First-principles data

| Crystal | Space group | Functional | Result |
|---|---|---|---|
| nickel copper silicide (NiCu14Si) | Amm2, no. 38 | r2SCAN | density of states at the Fermi level 0.32 per eV per atom |
| Sc-Cu-Sn compound Sc2Cu2Sn | Cmmm, no. 65 | r2SCAN | imaginary part of the interband dielectric function at 0.5 eV 50; imaginary part of the interband dielectric function at 0.75 eV 36; imaginary part of the interband dielectric function at 1 eV 25; imaginary part of the interband dielectric function at 1.25 eV 20; imaginary part of the interband dielectric function at 1.5 eV 16; imaginary part of the interband dielectric function at 2 eV 17 |